First-principles data

| compound | case | method | remark | ΔE$_B$(Co 2p3/2) relative to the substrate line [eV] |
|---|---|---|---|---|
| bare CoSi2(111), ending in a Si-Co-Si trilayer | surface Co atom (bonded to 6 Si, and to Cl of the adsorbate; 0.6 Å below the adsorbate-free surface's top heavy atom) beside reacted PCl3 (split into P (on Co and Si), 2 × Cl (on Si) and Cl (on Co and Si)), coverage 0.91 per nm² | PBEsol ΔSCF on r²SCAN+rVV10 geometries | its lab check passed, but had no case like this; other products may be lower | -0.37 |
| clean Co(0001) | surface Co atom (bonded to 9 Co, and to C and Co of the adsorbate; level with the adsorbate-free surface's top heavy atom; one of 3 alike) beside the adsorbed product of the step CCTBA → CO* + C11H10Co2O5* (CCTBA dissociates at its Co-C bond), coverage = 1.19/nm2 | PBEsol ΔSCF on r²SCAN+rVV10 geometries | its lab check passed, but had no case like this; the product may have lower forms; about the mean of a spin-split line | -0.03 |